First-principles data

Q: What does r2SCAN0 give for RbSe2Tb (space group R-3m, #166)?
A: The heat of formation is -2.1 eV/atom.

Task: estimate the BEEF-vdW result for HfGeO4 (space group I41/a).
Answer: heat of formation -2.6 eV/atom

Task: estimate the B3LYP result for rhombohedral perovskite AlO3Pr.
Answer: heat of formation -3.5 eV/atom

Q: What does DFT (r2SCAN) give for B3CsO5 (space group P212121, #19)?
A: The heat of formation is -2.6 eV/atom.

Q: What does DFT (PBEsol) give for CaB3O3(OH)5·4H2O (space group P21/c, #14)?
A: The heat of formation is -1.6 eV/atom.

Q: What does vdW-DF2 give for beta-K2SO4-type O4SeTl2?
A: The heat of formation is -0.9 eV/atom.
Experiment gives it a formation enthalpy of -635.8 kJ/mol (298.15 K, solubility measurements).

Q: What does PBE+D3 give for ZrAu2 (space group I4/mmm)?
A: The heat of formation is -0.6 eV/atom.

Task: estimate the vdW-DF2 result for I3Zr (space group Pmmn, #59).
Answer: heat of formation -1.0 eV/atom
As measured, I3Zr (phase not stated) has a formation enthalpy of -397.48 kJ/mol, or -1.0299 eV/atom (298 K).